Crystal; Symmetry; System; Method; Remark; Result
first intermediate in HCl-induced Si–O bond rupture in water for a SiF3–OSi(OH)3 cluster representing SiO2; -; "3 further explicit waters, etchant at 1 mol/L, its parts already together, associative path; at this point: adduct"; ωB97M-V/SMD//B3LYP-D4; -; "Si-O Wiberg bond order (bond to the leaving group) 0.59; intrinsic atomic orbital charge on the central Si 1.87 e; intrinsic atomic orbital charge on the leaving O -1.03 e; Si-Cl Wiberg bond order (new bond) 0.53"
hexagonal Ru; P63/mmc, hexagonal; N_i diffusion, at the highest saddle for diffusion in three dimensions, N next to 3 Ru; DFT (r2SCAN); rough, from a coarse k-mesh; relaxation volume 10.1 Å³
defect complex of an oxygen vacancy and an added sulfur atom near the a-Al2O3/a-InGaZn4O7 heterointerface; -; 0.2 Å into the amorphous Al2O3 from interface 1; TASK; "one site in one model; the glass itself may hold the carrier; the same calculation in HSE06 missed its lab check"; transition level above valence band of amorphous InGaZn4O7 (+2/0) 0.42 eV
bare (110)-oriented molybdenum surface; -; "C atom (in C6H14N; bonded to H, N and 2 C; one of 2 alike) of the adsorbed product of the step SiH3(NiPr2) → SiH3* + NiPr2*, coverage 0.89 per nm²"; r²SCAN+rVV10; the product may have lower forms; "bond length C-H 1.12 Å; bond length C-N 1.49 Å; bond length C-C 1.53 Å; height above the adsorbate-free surface's top heavy atom 2.7 Å"
Ti self-diffusion in bulk hcp Ti; -; -; DFT (PBEsol); the same calculation in r2SCAN missed its lab check; formation energy of the Ti self-interstitial 2.37 eV
amorphous Al2O3 with 7.2 OH per nm²; -; "Br atom (bonded to Ti; accepting an H bond from O; one of 2 alike) of intact adsorbed TiBr4, coverage 0.90 per nm²"; HSE06 ΔSCF on r²SCAN+rVV10 geometries; "not checked against measurements; one small patch, and a learned potential made the glass; the surface is metastable, as it has a lower form; partly dissociated, with a bond stretched by over 18%; a bond of the surface opens"; core-level Br 3d5/2 binding-energy shift (relative to Br bonded to Ti in gaseous TiBr4) -2.46 eV
Si(100)-(2×1), with one Cl on each dimer atom; -; etch step (*Si)2(*SiCl)Si• + CH3F(g) → (*Si)2(*SiCl)SiF + CH3(g) (the dangling bond taking F from CH3F), 1.18 nm² cell; HSE06-D3(BJ)//r²SCAN+rVV10; not checked against measurements; "adsorption energy before reaction (negative if bound) -0.20 eV; reaction energy (from the separated reactants to the separated products) -0.73 eV; reaction energy (from the separated reactants to the adsorbed products, before desorption) -0.84 eV; desorption energy of the gaseous product 0.11 eV"
monoclinic ordered Ga0.125Al0.875N; Cm, monoclinic; As dopant on an Al site (AsAl), an ordered alloy, on the 2a site with 4 N neighbours at a mean 1.90 Å; G0W0 from r²SCAN + r²SCAN relaxation energies; "a charge may not be stable; the host's gap may be too narrow; not converged with the cell's size; not checked against measurements"; "transition level above valence band (0/-1) 4.93 eV; transition level above valence band (-1/-2) 4.83 eV"
the gas-phase dissociative ionization e⁻ + SiHMeCl2 → SiMeCl2⁺ + H + 2 e⁻; -; -; r²SCAN-D4//ωB97X-D3(BJ); not checked against measurements; thermochemical threshold energy at 0 K 11.07 eV
dual cation-doped m-Hf0.5Zr0.5O2 (P21/c) with La on 6.25% and Ga on 6.25% of cation sites and charge-compensating vacancies on 3.12% of O sites; -; stress-free, one quasi-random Hf14Zr14La2Ga2O62 cell; r²SCAN+rVV10; -; "mean Bader charge of La 2.15 e; mean Bader charge of Hf 2.71 e; mean Bader charge of Zr 2.68 e; mean Bader charge of Ga 1.99 e; mean Bader charge of O -1.35 e"
monoclinic HfO2; -; O-Si pair (O_i–Si_Hf), charge -1, spin 1/2, about C1 symmetry, nucleus: Hf with 8 O at 2.06 to 2.37 Å, 2.16 Å from the atom with the most spin; DD-PBE0 on HSE06 geometries; this charge is never the stable one; net spin on the atom (in its Voronoi cell) -0.009 electrons
β-Si3N4(0001) with NH2 and NH coverages of 6.0 and 6.0 nm⁻²; -; band of the symmetric N-H stretch of NH2 bonded to Si (2 modes per cell) at the reacting site after the step N-H* + Hf(NEtMe)4 → N-Hf(NEtMe)3* + HNEtMe, 1.5 nm² cell; r²SCAN+rVV10; the product may have lower forms; "mean length of the stretching bonds 1.012 Å; Cartesian force constant between the bond's two atoms (along the bond) 41.5 eV/Å²"
TiN(111), with a full layer of O in the places of the next N, and H on one O in three; -; reaction OH* + Hacac → acac* + H2O (Hacac = acetylacetone (enol)), 0.93 nm² cell, gas at 10 Pa; transition-state theory on optB88-vdW//r²SCAN+rVV10; "r2SCAN+rVV10 missed its lab check on sticking probabilities; a higher saddle may lie on the way"; "Arrhenius activation energy of the reaction from the adsorbed state (250 °C) 3.01 eV; log10 of the rate constant of the reaction from the adsorbed state in s⁻¹ (250 °C) -15.7; log10 of the reverse rate constant in s⁻¹ (250 °C) -6.2; log10 of the reaction probability per collision (250 °C) -23.6"
one Cr atom on free-standing monolayer 1H-MoS2 with Nb in place of one Mo; -; where it lands; r²SCAN+rVV10; -; "Bader charge of Cr 0.94 e; Hirshfeld moment of Cr 4.30 μB; net spin moment 5 μB; shortest Cr-S distance 2.38 Å; shortest Cr-Nb distance 2.99 Å"
Al/Ir-terminated (110) face of IrAl with one fluorine atom substituted at a top-layer aluminum site; -; F relaxes off the site; r²SCAN+rVV10 on rescaled rev-vdW-DF2 geometries; the same calculation in rev-vdW-DF2 missed its lab check on pure metals; "substitution energy (F taken from gaseous HF minus ½ H2, Al returned to solid Al) 2.52 eV; segregation energy (from the like site 4.4 Å deep, negative if this site is favored) -3.66 eV"
an isolated pair of neutral Kr and Rh atoms; -; lowest electronic state found, spin-unrestricted; scalar-relativistic CCSD(T); "less sure, as one determinant describes the pair poorly; unlike r2SCAN's"; net number of unpaired spins (2.6 Å apart) 1
wurtzite BeO; P63mc, hexagonal; In dopant on a Be site (InBe), charge +1, no free-carrier scattering, 1e20 defects/cm³, averaged over directions; r²SCAN + T-matrix and Boltzmann transport; "this method missed its lab check on dopants that give free carriers; the defect's scattering is probably a little low"; "lattice thermal conductivity at 200 K 168 W/(m K); lattice thermal conductivity at 400 K 123 W/(m K); lattice thermal conductivity at 600 K 89.0 W/(m K)"
4-atom Ti cluster on single-layer hexagonal BN; -; unreacted with the surface; rev-vdW-DF2; the same calculation in r2SCAN+rVV10 missed its lab check; energy of the heaped or upright form less the flat-lying form 0.23 eV
interstitial oxygen in amorphous InGaZnO4 quenched at 270 K/ps; -; -; HSE06 (relaxed in HSE06); "a learned potential made the glass; not checked against measurements, and a related check on crystals missed"; "standard deviation over sites of the transition level (0/-2) 0.14 eV; standard deviation over sites of the transition level (0/-1) 0.28 eV; standard deviation over sites of the transition level (-1/-2) 0.26 eV; standard deviation over sites of the transition level above valence band (0/-2) 0.18 eV; standard deviation over sites of the transition level above valence band (0/-1) 0.33 eV; standard deviation over sites of the transition level above valence band (-1/-2) 0.24 eV"
dissociation of adsorbed SiHBr into SiBr* and H* on Si-terminated t-WSi2(112) (tetragonal); -; -; harmonic transition-state theory on optB88-vdW//rev-vdW-DF2; "the same calculation in rev-vdW-DF2 missed its lab check on barriers; the surface itself rearranges; the barrier may be too low, as DFT didn't follow the whole path"; "log10 of the forward rate constant in s⁻¹ (200 °C) 6.6; log10 of the forward rate constant in s⁻¹ (300 °C) 7.7; log10 of the forward rate constant in s⁻¹ (400 °C) 8.5"
aqueous-phase ring-opening Si–O cleavage by H3PO4 at the Si(OH)2-O linkage of Si(OH)2O(SiH2O) (a cluster model of strained SiO2); -; 3 further explicit waters, etchant at 1 mol/L, associative path; ωB97M-V/SMD//B3LYP-D4; this method missed its lab check; "electronic energy of the reactant complex relative to the separated reactants -52.9 kJ/mol; electronic energy of the first transition state relative to the separated reactants (Si-O forms) -45.6 kJ/mol; electronic energy of the first intermediate relative to the separated reactants (adduct) -70.6 kJ/mol; electronic energy of the second intermediate relative to the separated reactants (adduct) -63.7 kJ/mol; electronic energy of the third transition state relative to the separated reactants (Si-O breaks and 2 H transfers) -43.8 kJ/mol; electronic energy of the product complex relative to the separated reactants -146.1 kJ/mol"
clean CoSi2(111) surface with Si–Co–Si trilayer termination; -; "F atom (bonded to C; one of 6 alike) of intact adsorbed hexafluoroacetylacetone (enol), coverage 0.91 per nm²"; r²SCAN ΔSCF on r²SCAN+rVV10 geometries; not checked against measurements; "core-level F 1s binding-energy shift (relative to F bonded to C in gaseous Hhfac, 1.34 Å from its heavy neighbour, after adding the adsorbate-free surface's work function) -2.04 eV; initial-state part of the F 1s shift (relative to F bonded to C in gaseous Hhfac, 1.34 Å from its heavy neighbour, after adding the adsorbate-free surface's work function) -0.20 eV; final-state (screening) part of the F 1s shift (relative to F bonded to C in gaseous Hhfac, 1.34 Å from its heavy neighbour, after adding the adsorbate-free surface's work function) -1.84 eV"
wurtzite CdS; P63mc, hexagonal; Mo dopant on a Cd site (MoCd); DD-RSH-CAM; -; "zero phonon line (hole capture at charge +1) 1.53 eV; relaxation energy (hole capture at charge +1) 0.63 eV; mean phonon energy (hole capture at charge +1) 35 meV; lower bound on the Huang Rhys factor (hole capture at charge +1) 18.0; classical barrier to nonradiative capture (hole capture at charge +1) 0.32 eV; emission peak if radiative (hole capture at charge +1) 0.90 eV"
reaction CH2CH* → CH2* + CH* on Si-terminated IrSi(011) (axes b < a < c); -; -; r²SCAN+rVV10//rev-vdW-DF2; not checked against measurements; reaction energy (each species adsorbed separately) 0.84 eV
Si-substituted Pca2₁ ZrO2, 6.25% of cation sites; -; stress-free, one quasi-random Zr30Si2O64 cell, single domain, axis 1 the long one and 3 along the polarization as counted from fluorite; DFT-LDA; not checked against measurements; "piezoelectric constant e33 -1.65 C/m²; piezoelectric constant e31 -1.15 C/m²; piezoelectric constant e32 -1.63 C/m²; piezoelectric constant e15 -0.17 C/m²; piezoelectric constant e24 0.98 C/m²"
gaseous RhClBr2; -; name: dibromochlororhodium; ωB97X-D3(BJ); a ground state's spin is unsure; zero-point energy 0.081 eV
low-cristobalite SiO2 (101) facet terminated by single silanols at 4.9/nm²; -; "C atom (in C16H41N4Nb; bonded to 2 H, N and C; C-N 1.50 Å, C-C 1.51 Å) of reacted Nb(NtBu)(NEt2)3 (turned into C16H41N4Nb (with H2 from the slab, on O)), coverage 0.61 per nm²"; PBEsol ΔSCF on r²SCAN+rVV10 geometries; "not checked against measurements; other products may be lower"; core-level C 1s binding-energy shift (relative to C bonded to 2 H, N and C in gaseous Nb(NtBu)(NEt2)3) -0.10 eV
gaseous SnMe3(OiPr); -; name: isopropoxotrimethyltin; PBE0-D3(BJ)//ωB97X-D3(BJ); not checked against measurements; "vertical ionization energy 8.63 eV; adiabatic ionization energy 8.20 eV"
Al(C2H5)3* → Al(C2H5)2* + C2H5* on C2H5-precovered, Al-terminated θ-CuAl2(001) (6.2 C2H5/nm²); -; 1.46 nm² cell; harmonic transition-state theory on rev-vdW-DF2; "this method missed its lab check on clean surfaces' barriers; the surface itself rearranges; the layer rearranges into a higher form than its reference, and a lower one may exist; may be too fast, as any rise to the separated fragments isn't counted"; "log10 of the forward rate constant in s⁻¹ (200 °C) -15.7; log10 of the forward rate constant in s⁻¹ (300 °C) -11.5; log10 of the forward rate constant in s⁻¹ (400 °C) -8.5; log10 of the reaction probability per collision from the gas (300 °C, if the layer doesn't block it) -24.0"
ZrCl4(NH3) → ZrCl3(NH3) + Cl (gas phase); -; -; ωB97M-V//ωB97X-D3(BJ); not checked against measurements; bond dissociation energy at 0 K 4.74 eV
clean NiAl(110) slab; -; "surface Al atom (bonded to 6 Ni and 2 Al, and to N of the adsorbate; 0.2 Å above the adsorbate-free surface's top heavy atom) beside intact adsorbed HNEtMe, coverage 1.08 per nm²"; r²SCAN on r²SCAN+rVV10 geometries; -; "Bader charge of Al (ground state) 1.74 e; Bader charge of Al (with the core hole, counting its charge) 0.33 e"
Si-N cleavage reaction in silicon nitride wet etching by aqueous OH⁻ (model cluster Si(NH2)(OH)2-N(SiH3)2); -; 3 further explicit waters, etchant at 1 mol/L, associative path; r²SCAN-D4/SMD//B3LYP-D4; "this method missed its lab check; ωB97M-V's Si-N barriers are far below those from measured etch rates"; "Gibbs energy barrier at 25 °C (largest rise from the reactants or any minimum reached first) 51.7 kJ/mol; log10 of the Eyring rate per bond in s⁻¹ (25 °C, 1 mol/L of etchant) 3.7"